{"formula": "amorphous InGaZnO4", "case": "Ga atom (bonded to 5 O; to 4 O without the defect; 2.25 Å from the defect) at interstitial H (charge -1; as a hydroxyl; nearest metals Ga at 2.2 Å, Zn at 2.4 Å, Ga at 2.4 Å, In at 2.9 Å and Ga at 3.0 Å)", "xc": "r²SCAN", "remark": "such values missed their lab check; a learned potential made the glass; metals trap two of the electrons, and in HSE06 such forms are almost never as stable as charge +1; includes a lasting rearrangement of the glass", "quadrupole coupling C_Q of ⁷¹Ga [MHz]": 17.2, "field-gradient asymmetry η": 0.56}